Simulation summary

crystal	symmetry	functional	result
Sr2CuO2(CO3)	I4/m	DFT (r2SCAN)	effective mass of holes in the a–b plane 0.37 mₑ
MgNi3Zn4	P4/mmm	DFT (r2SCAN)	stiffness matrix element C11 168 GPa; stiffness matrix element C12 94.1 GPa; stiffness matrix element C13 116 GPa; stiffness matrix element C33 141 GPa; stiffness matrix element C44 87.7 GPa; stiffness matrix element C66 64.6 GPa
Cs2Pb2TeSe2	C2/m	r²SCAN shifted to the HSE06 gap with spin–orbit coupling	principal index of refraction at λ = 589 nm with vibration direction 22° from c 2.54; refractive index nb at 589 nm 3.02; n (λ = 589 nm, E at 50° to a) 3.57
Ca2ScMoO6	C2/m	r²SCAN+U	energy separation to the next valence band of the same spin 1.60 eV